First-principles data

Crystal	Symmetry	Case	Theory	Remark	Result
zinc-blende InP	F-43m	Mg on In's site, charge -1	hybrid DFT (HSE06)	-	on-site IFC of Mg (isotropic) 6.6 eV/Å²
zinc-blende AlP	F$\bar{4}$3m	substitutional Mg impurity at the Al site (MgAl), charge -1	DFT (PBEsol)	-	on-site IFC of Mg (isotropic) 7.5 eV/Å²
wurtzite InN	P63mc	Mg on In's site, charge -1	DFT (PBEsol)	the host's gap nearly or wholly closes in this functional	smallest eigenvalue of the on-site force-constant matrix of Mg 9.4 eV/Å²; intermediate principal value of the onsite force-constant tensor Φ$_{ii}$ of the magnesium atom 9.9 eV/Å²; Mg self-force constant along the stiffest principal axis 9.9 eV/Å²
c-BN	-	substitutional Mg impurity at the B site (MgB), charge +1, 2 unpaired electrons	DFT (PBEsol)	rough, as its spin state depends on the k-points	smallest eigenvalue of the on-site force-constant matrix of Mg 24.3 eV/Å²; intermediate principal value of the onsite force-constant tensor Φ$_{ii}$ of the magnesium atom 24.3 eV/Å²; Mg self-force constant along the stiffest principal axis 28.3 eV/Å²